{"compound": "NH2 adsorbed on Ru(10-15) precovered with 8.9 NH per nm²", "system": "1.35 nm² cell", "method": "r²SCAN+rVV10//rev-vdW-DF2", "remark": "the same calculation in rev-vdW-DF2 missed its lab check on clean surfaces", "formation energy (reference species: NH3(g), H2(g)) [eV]": -0.79, "change in adsorption energy relative to the clean surface (positive = weaker binding) [eV]": 0.58}
{"compound": "interstitial O at the interface between SiO2 and Si0.75Ge0.25(110) strained to the Si lattice", "system": "0.6 Å into the Si0.75Ge0.25 from interface 1, bonded to 2 Si at charge 0, Fermi level at the VBM of Si0.75Ge0.25, against O2 molecules", "method": "r2SCAN", "remark": "one site in one model; not checked against measurements", "E_f (q = 0) [eV]": -3.12}